DFT results

dissociation step N<sub>2</sub>(ad) → 2 N(ad) on tetragonal MoSi<sub>2</sub>(112) with Si termination and 9.7 × 10¹⁴ preadsorbed N atoms per cm², in-plane cell area 1.24 nm² by RPBE//rev-vdW-DF2 (remark: the surface itself rearranges; the layer rearranges into a lower form than its reference; the layer has a lower arrangement that the search missed; may include a further rebuilding of the surface) -> E<sub>a</sub>,rev (from separately adsorbed products) 1.85 eV